Simulation summary

amorphous SiO2 with 4.1 OH per nm², reaction O-H* + GaMe3 → O-GaMe2* + CH4 (first ligand exchange), 1.45 nm² cell
functional: transition-state theory on HSE06-D3(BJ)//r2SCAN+rVV10
remark: r2SCAN+rVV10 missed its lab check on barriers; one patch of a glass that a learned potential made
log10 of the gas-surface reaction rate per available site (s⁻¹) at a reactant partial pressure of 1 Torr and 200 °C: 4.5
log10 of the gas-surface reaction rate per available site (s⁻¹) at a reactant partial pressure of 1 Torr and 300 °C: 3.8
log10 of the gas-surface reaction rate per available site (s⁻¹) at a reactant partial pressure of 1 Torr and 400 °C: 3.3
log10 of the rate constant (s⁻¹) for reaction from the adsorbed state at 100 °C: 9.1
log10 of the rate constant (s⁻¹) for reaction from the adsorbed state at 200 °C: 9.9
log10 of the rate constant (s⁻¹) for reaction from the adsorbed state at 300 °C: 10.4

Si0.5Ge0.5(100) with Si–OH and Ge–H on every dimer, alternating between the two sides of the row, etch step (*Ge)(*GeH)(*Si)Si(OH) + HF(g) → (*GeH)(*Si)SiF(OH) + *GeH (HF breaking the Si-Ge back bond), central Si, starting bonds to O/Si/Ge/Ge = 1.66/2.36/2.39/2.47 Å, dissociation of the 2.39 Å bond, 1.22 nm² per cell
functional: transition-state theory on rev-vdW-DF2//r2SCAN+rVV10
remark: r2SCAN+rVV10 missed its lab check on barriers; one random arrangement of the alloy
log10 of the forward rate per vacant site (s⁻¹) from the gas at a reactant partial pressure of 1 Torr and 250 °C: -5.7
log10 of the forward rate per vacant site (s⁻¹) from the gas at a reactant partial pressure of 1 Torr and 600 °C: -2.3
log10 of the rate constant in s⁻¹ for reaction from the adsorbed state at 25 °C: -12.4
log10 of the rate constant in s⁻¹ for reaction from the adsorbed state at 250 °C: -1.7
log10 of the rate constant in s⁻¹ for reaction from the adsorbed state at 600 °C: 4.0

2×1-reconstructed Si(001) with all other surface sites terminated by Cl, reaction SiF4(g) → SiF3* + F* (dissociative adsorption) at the two atoms of one dimer (bare Si and bare Si), simulation cell of area 2.36 nm²
functional: transition-state theory on r2SCAN+rVV10
remark: this method missed its lab check on barriers
log10 of the gas-surface reaction rate per available site (s⁻¹) at a reactant partial pressure of 1 Torr and 400 °C: 0.7
log10 of the gas-surface reaction rate per available site (s⁻¹) at a reactant partial pressure of 1 Torr and 600 °C: 1.0
log10 of the gas-surface reaction rate per available site (s⁻¹) at a reactant partial pressure of 1 Torr and 800 °C: 1.2
log10 of the gas-surface reaction rate per available site (s⁻¹) at a reactant partial pressure of 1 Torr and 1000 °C: 1.4
log10 of the rate constant (s⁻¹) for reaction from the adsorbed state at 400 °C: 8.3
log10 of the rate constant (s⁻¹) for reaction from the adsorbed state at 600 °C: 9.0

amorphous Al2O3 surface with an F coverage of 7.2 nm⁻², ligand transfer F* + SiHCl(CH3)2 → H* + SiFCl(CH3)2, which hands H to a top Al atom (originally bonded to 2 O and 2 F), cell area 1.11 nm²
functional: transition-state theory on ωB97M-V//r2SCAN+rVV10
remark: r2SCAN+rVV10 missed its lab check on barriers; one patch of a glass that a learned potential made; the barrier may be largely the molecule's release from another site; the surface is metastable, as it has a lower form
base-10 logarithm of the forward rate per unoccupied site in s⁻¹, from the gas at 1 Torr, 150 °C: -5.3
base-10 logarithm of the forward rate per unoccupied site in s⁻¹, from the gas at 1 Torr, 250 °C: -4.3
base-10 logarithm of the forward rate per unoccupied site in s⁻¹, from the gas at 1 Torr, 350 °C: -3.6
log10 of the rate constant (s⁻¹) from the adsorbed state at 150 °C: -2.9
log10 of the rate constant (s⁻¹) from the adsorbed state at 250 °C: 0.0
log10 of the rate constant (s⁻¹) from the adsorbed state at 350 °C: 2.0

4H-SiC(0001), otherwise H-terminated, reaction H2(g) + Cl* → H* + HCl(g) (exchange with a surface group; the two bonds swap partners) at a surface Si atom, with an H-terminated Si neighbour, 0.98 nm² supercell
functional: transition-state theory on RPBE//r2SCAN+rVV10
remark: not checked against measurements
log10 of the rate in s⁻¹ per unoccupied site for gas-phase reactant at 1 Torr crossing the barrier at 1100 °C: -5.5
log10 of the rate in s⁻¹ per unoccupied site for gas-phase reactant at 1 Torr crossing the barrier at 1350 °C: -3.9
log10 of the rate in s⁻¹ per unoccupied site for gas-phase reactant at 1 Torr crossing the barrier at 1600 °C: -2.8

β-Si3N4(0001) surface with 6.0 NH2 groups and 6.0 NH groups per nm², etch step (*N)2(*NH)TiF + H2O(g) → (*N)2TiF(OH)···*NH2 (H2O adding across the Ti-N back bond (to *NH); Ti in place of the reacting Si atom), in-plane cell area of 1.50 nm²
functional: transition-state theory on r2SCAN+rVV10
remark: this method missed its lab check on barriers
log10 of the forward rate per vacant site (s⁻¹) from the gas at a reactant partial pressure of 1 Torr and 25 °C: 0.5
log10 of the forward rate per vacant site (s⁻¹) from the gas at a reactant partial pressure of 1 Torr and 250 °C: 1.0
log10 of the forward rate per vacant site (s⁻¹) from the gas at a reactant partial pressure of 1 Torr and 600 °C: 1.3
log10 of the rate constant in s⁻¹ for reaction from the adsorbed state at 25 °C: 2.2
log10 of the rate constant in s⁻¹ for reaction from the adsorbed state at 250 °C: 6.1
log10 of the rate constant in s⁻¹ for reaction from the adsorbed state at 600 °C: 8.2

otherwise H-covered Ge(110), reaction SnH4(g) → SnH3* + H* (dissociative adsorption) at two bonded surface atoms (bare Ge and bare Ge), 1.36 nm² cell
functional: transition-state theory on HSE06-D3(BJ)//r2SCAN+rVV10 with a CCSD(T) cluster correction
remark: r2SCAN+rVV10 missed its lab check on barriers
log10 of the rate in s⁻¹ per unoccupied site for gas-phase reactant at 1 Torr crossing the barrier at 300 °C: 2.8
log10 of the rate in s⁻¹ per unoccupied site for gas-phase reactant at 1 Torr crossing the barrier at 400 °C: 2.7
log10 of the rate in s⁻¹ per unoccupied site for gas-phase reactant at 1 Torr crossing the barrier at 500 °C: 2.7
log10 of the rate constant in s⁻¹ from the adsorbed state at 300 °C: 8.7
log10 of the rate constant in s⁻¹ from the adsorbed state at 400 °C: 9.2
log10 of the rate constant in s⁻¹ from the adsorbed state at 500 °C: 9.6

Si(001)-(2×1) with spectator H adatoms and a single Ga atom buried directly below the reaction site, reaction SiH2Cl2(g) → SiH2Cl* + Cl* (dissociative adsorption) at the two atoms of one dimer (bare Si and bare Si), surface supercell of 2.36 nm²
functional: transition-state theory on rev-vdW-DF2//r2SCAN+rVV10
remark: r2SCAN+rVV10 missed its lab check on barriers
log10 of the rate in s⁻¹ per unoccupied site for gas-phase reactant at 1 Torr crossing the barrier at 400 °C: 1.1
log10 of the rate in s⁻¹ per unoccupied site for gas-phase reactant at 1 Torr crossing the barrier at 600 °C: 1.3
log10 of the rate in s⁻¹ per unoccupied site for gas-phase reactant at 1 Torr crossing the barrier at 800 °C: 1.4
log10 of the rate in s⁻¹ per unoccupied site for gas-phase reactant at 1 Torr crossing the barrier at 1000 °C: 1.6
log10 of the rate constant in s⁻¹ from the adsorbed state at 400 °C: 9.3
log10 of the rate constant in s⁻¹ from the adsorbed state at 600 °C: 9.9

Si(001) 2×1 surface, H-terminated away from the reaction site, with one Sb atom in the nearest top-layer site of the same kind not bonded to the reaction site, reaction SiHCl3(g) → SiHCl2* + Cl* (dissociative adsorption) at the two atoms of one dimer (bare Si and bare Si), no hydrogen adsorbed on antimony, 2.36 nm^2 supercell
functional: transition-state theory on RPBE//r2SCAN+rVV10
remark: r2SCAN+rVV10 missed its lab check on barriers
log10 of the rate in s⁻¹ per unoccupied site for gas-phase reactant at 1 Torr crossing the barrier at 400 °C: -2.6
log10 of the rate in s⁻¹ per unoccupied site for gas-phase reactant at 1 Torr crossing the barrier at 600 °C: -1.7
log10 of the rate in s⁻¹ per unoccupied site for gas-phase reactant at 1 Torr crossing the barrier at 800 °C: -1.1
log10 of the rate in s⁻¹ per unoccupied site for gas-phase reactant at 1 Torr crossing the barrier at 1000 °C: -0.6